First-principles data

Calculations on Bi substituting for As in zinc-blende gallium monoarsenide (space group F-43m) (neutral) with DFT (r2SCAN) yield a distance of the bismuth atom from its nominal lattice position of 0.00 Å.